DFT results

compound & space group & case & functional & remark & result \\
\hline
laitakarite (Bi$_{4}$Se$_{3}$) & - & - & r²SCAN+rVV10 & - & ΔE$_{f}$ -0.31 eV atom⁻¹ \\
AgCu2SbSe4 & I-42m & (102) surface & DFT (r2SCAN) & - & work function Φ 5.43 eV \\
monoclinic ordered Rb$_{0.8}$Na$_{0.2}$TaO$_{3}$ & Pm & - & r²SCAN with spin-orbit coupling & - & valence-band-edge spin splitting calculated with r²SCAN 0.000 meV; linear-in-k spin-splitting parameter of the valence band edge from r²SCAN 0.01 eV Å; Rashba-like share of the spin pattern at the top of the valence band (r2SCAN meta-GGA) 0.00 %; r2SCAN spin splitting at the conduction band minimum 0.000 meV; coefficient of the k-linear term in the conduction-band-edge spin splitting calculated with r2SCAN 0.17 eV Å \\
triclinic MgGaF$_{5}$ & P-1 & - & r²SCAN0 & - & calculated direct gap E$_{g}$^dir 9.51 eV; density ρ 3.81 g/cm3; formation energy ΔE$_{cp}$ relative to the most competing phases 67 meV atom⁻¹ \\
(11-21) hexagonal LaAuCd surface & P-62m & - & DFT (r2SCAN) & - & specific surface energy 0.90 J/m2 \\
orthorhombic PrGeH & Cmcm & - & DFT (r2SCAN) & without scattering by electrons; metallic, and in good metals electrons carry most of the heat; the lattice part leaves out scattering by electrons, so may be too high & lattice thermal conductivity κ$_{a}$ at 300 K from r2SCAN BTE calculations 12.67 W/m-K; lattice thermal conductivity along the b axis at 300 K (BTE, r2SCAN) 7.64 W/m-K; κ$_{L}$ along c at 300 K (r2SCAN-BTE) 16.64 W/m-K; lattice contribution to the thermal conductivity at 300 K (directional average, single isotope per element, r2SCAN + BTE) 13.00 W/m-K; lattice thermal conductivity along the most conductive direction at 300 K (BTE, r2SCAN) 16.64 W/m-K \\
(10-1) monoclinic Hf$_{6}$N$_{5}$ surface & C2/m & - & DFT-PBEsol & - & specific surface energy 1.76 J/m2 \\
SrNb6O16 & Amm2 & - & hybrid DFT (HSE06) & - & calculated direct gap E$_{g}$^dir 3.88 eV; density ρ 5.09 g/cm3; formation energy ΔE$_{cp}$ relative to the most competing phases 24 meV atom⁻¹ \\